{"formula": "clean (110) surface of tungsten", "case": "reaction MoO2(acac)2 → MoO(acac)2* + O* (MoO2(acac)2 = bis(acetylacetonato)dioxomolybdenum) at a full inhibitor layer of acetylacetone (enol) (bound by Hacac → C5H7O2* + ½ H2; 2.7 per nm²), 1.48 nm² supercell, gas pressure 10 Pa", "xc": "transition-state theory on optB88-vdW//r2SCAN+rVV10", "remark": "not checked against measurements; from a constrained structure, not a true saddle; other bonds change too; the inhibitors move aside, over an unknown barrier; the product can fall back, so it assumes a further step that takes 1 s; the top may be a constrained point on the way into the layer; with estimated vibrations", "log10(r_net / s⁻¹) per site at 150 °C, competing reactions neglected": -3.2, "log10(r_net / s⁻¹) per site at 250 °C, competing reactions neglected": -6.0, "log10(r_net / s⁻¹) per site at 350 °C, competing reactions neglected": -8.2}
{"formula": "amorphous HfO₂ film surface with an areal OH density of 6.7/nm²", "case": "reaction O-H* + ZrCl4 → O-ZrCl3* + HCl at a full inhibitor layer of aniline (bound by aniline + OH* → C6H6N* + H2O; 4.2 per nm²), 1.19 nm² supercell, gas pressure 10 Pa", "xc": "transition-state theory on ωB97M-V//r2SCAN+rVV10", "remark": "not checked against measurements; one patch of a glass that a learned potential made; with estimated vibrations", "log10(r_net / s⁻¹) per site at 150 °C, competing reactions neglected": -4.3, "log10(r_net / s⁻¹) per site at 250 °C, competing reactions neglected": -3.8, "log10(r_net / s⁻¹) per site at 350 °C, competing reactions neglected": -3.5}
{"formula": "2×1-reconstructed Ge(100) with both atoms of each dimer terminated by one H apiece", "case": "reaction Ge-H* + MoF6 → Ge-MoF5* + HF, 1.28 nm² supercell, gas pressure 10 Pa", "xc": "transition-state theory on r2SCAN+rVV10", "remark": "this method missed its lab check on sticking probabilities; an electron probably moves on adsorption; the path was followed in a higher electronic state; with estimated vibrations", "log10(r_net / s⁻¹) per site at 150 °C, competing reactions neglected": -9.9, "log10(r_net / s⁻¹) per site at 250 °C, competing reactions neglected": -8.0, "log10(r_net / s⁻¹) per site at 350 °C, competing reactions neglected": -6.6, "log10(r_net / s⁻¹) per site at 450 °C, competing reactions neglected": -5.6}
{"formula": "clean (0001) surface of ruthenium", "case": "reaction Hf(NMe2)4 → Hf(NMe2)3* + NMe2* (Hf(NMe2)4 = tetrakis(dimethylamido)hafnium) at a full inhibitor layer of benzenethiol (bound by PhSH → C6H5S* + ½ H2; 1.9 per nm²), 1.57 nm² supercell, gas pressure 10 Pa", "xc": "transition-state theory on optB88-vdW//r2SCAN+rVV10", "remark": "not checked against measurements; an unconfirmed saddle; the inhibitors move aside, over an unknown barrier; the product can fall back, so it assumes a further step that takes 1 s; with estimated vibrations", "log10(r_net / s⁻¹) per site at 150 °C, competing reactions neglected": -17.3, "log10(r_net / s⁻¹) per site at 250 °C, competing reactions neglected": -17.4, "log10(r_net / s⁻¹) per site at 350 °C, competing reactions neglected": -17.8}
{"formula": "amorphous SiO₂ with a methylated surface, used as a model of SiOCH, having 2.8 Si-CH₃ and 1.4 OH per square nanometer", "case": "reaction [C2H3O2]* + Ru(C6H6)(chd) → [C2H3O2]Ru(C6H6)* + chd (Ru(C6H6)(chd) = (benzene)(1,3-cyclohexadiene)ruthenium) at a full inhibitor layer of acetic acid (bound by AcOH + OH* → C2H3O2* + H2O; 0.7 per nm²), 1.45 nm² supercell, gas pressure 10 Pa", "xc": "transition-state theory on HSE06-D3(BJ)//r2SCAN+rVV10", "remark": "not checked against measurements; from a constrained structure, not a true saddle; one patch of a glass that a learned potential made; the products lie above the transition state; the separated products may be too high; the slab may have a lower form; with estimated vibrations", "log10(r_net / s⁻¹) per site at 150 °C, competing reactions neglected": -34.3}
{"formula": "clean (100) surface of TiN", "case": "reaction [C4H7O2]* + Ru(tmm)(CO)3 → [C4H7O2]Ru(tmm)(CO)2* + CO (Ru(tmm)(CO)3 = tricarbonyl(trimethylenemethane)ruthenium) at a full inhibitor layer of butanoic acid (bound by nPrCOOH → C4H7O2* + ½ H2; 5.6 per nm²), 1.78 nm² supercell, gas pressure 10 Pa", "xc": "transition-state theory on r2SCAN+rVV10", "remark": "not checked against measurements; from a constrained structure, not a true saddle; its electronic state is in doubt; the final products' energy is unknown; with estimated vibrations", "log10(r_net / s⁻¹) per site at 150 °C, competing reactions neglected": -84.4, "log10(r_net / s⁻¹) per site at 250 °C, competing reactions neglected": -68.7, "log10(r_net / s⁻¹) per site at 350 °C, competing reactions neglected": -58.0}
{"formula": "bare Cu(111)", "case": "reaction Hf(NMe2)4 → Hf(NMe2)3* + NMe2* (Hf(NMe2)4 = tetrakis(dimethylamido)hafnium) at a full inhibitor layer of isopropanol (bound by iPrOH → C3H7O* + ½ H2; 3.4 per nm²), 1.48 nm² cell, gas at 10 Pa", "xc": "transition-state theory on rev-vdW-DF2//r2SCAN+rVV10", "remark": "not checked against measurements; from a constrained structure, not a true saddle; the inhibitors move aside, over an unknown barrier; the product can fall back, so it assumes a further step that takes 1 s; with estimated vibrations", "log10(r_net / s⁻¹) per site at 150 °C, competing reactions neglected": -37.9, "log10(r_net / s⁻¹) per site at 250 °C, competing reactions neglected": -34.2, "log10(r_net / s⁻¹) per site at 350 °C, competing reactions neglected": -31.7}